Computed values

B2 RuSi; r2SCAN meta-GGA; V/N: 12.4 A^3/atom
Sr2NbTiO6 (P4/mmm), +2% uniaxial strain along [001]; DFT (PBEsol); average DOS within approximately ±0.2 eV of the Fermi level: 0.192 states/eV per atom; E_strained − E_unstrained: 4.771 meV atom⁻¹; uniaxial stress σ (positive in tension): 5.842 GPa
Al₂GaAs₃ (I4̄m2), -1% biaxial strain in the (001) plane; DFT (PBE); V/N: 23.4 A^3/atom
AlB₄N₅ (R3m), +2% biaxial strain in the (10-10) plane, other dimensions held; GFN1-xTB (tight binding); conduction-band effective mass: 2.48 m_0
CoPtFe₃ (P4mm); DFT (PBE); average DOS within approximately ±0.2 eV of the Fermi level: 0.705 states/eV per atom; spin polarization near EF: -32.09 %; largest local magnetic moment (spin contribution): 2.955 μB
WN (P63/mmc), +1.5% biaxial strain in the (0001) plane; DFT (PBEsol); average DOS within approximately ±0.2 eV of the Fermi level: 0.319 states/eV per atom; E_strained − E_unstrained: 10.84 meV atom⁻¹; average of the two in-plane principal stresses (tension taken as positive): 11.40 GPa
cuprite (Cu₂O), +0.75% uniaxial strain along [001]; rigid-ion Morse (force field); minimum optical phonon frequency ω_min at the Γ point (imaginary modes negative): -34.35 1/cm
PbFCl-type LaOCl, +4.5% biaxial strain in the (100) plane, other dimensions held; HSE06@PBE; calculated energy gap: 6.83 eV